* PtSe in R-3m, no. 166: rev-vdW-DF2 theoretical density 11.46 g/cm³, electronic DOS g(EF) 0.562 per eV per atom
* Ti3Zn3C in Fd-3m: r²SCAN theoretical density 6.15 g/cm³, energy relative to competing phases -11 meV/atom, cohesive energy per atom 4.25 eV per atom, electronic DOS g(EF) 0.52 per eV per atom
* Na2CaI4 in Cmmm, no. 65: r2SCAN+rVV10 theoretical density 3.84 g/cm³, energy relative to competing phases 1 meV/atom, cohesive energy per atom 3.09 eV per atom
* Ga4Sn3O12 in P-1, no. 2: r2SCAN+rVV10 theoretical density 6.81 g/cm³, energy relative to competing phases 105 meV/atom, cohesive energy per atom 4.94 eV per atom
* V3GaC in Cmcm: r²SCAN theoretical density 6.49 g/cm³, energy relative to competing phases 15 meV/atom, cohesive energy per atom 5.38 eV per atom, electronic DOS g(EF) 0.54 per eV per atom
* delafossite CuFeO2 in R-3m: r2SCAN+U theoretical density 5.48 g/cm³, energy relative to competing phases 7 meV/atom; vs experiment: density 5.52 g/cm³ (delafossite, calculated from cell of artificial material, X-ray density)
* ScFe3B2 in P6/mmm, no. 191: r²SCAN theoretical density 6.06 g/cm³, energy relative to competing phases 158 meV/atom, cohesive energy per atom 5.36 eV per atom, electronic DOS g(EF) 0.41 per eV per atom
* Na2MgMnO4 in P2/c: r2SCAN+U theoretical density 3.88 g/cm³, energy relative to competing phases -28 meV/atom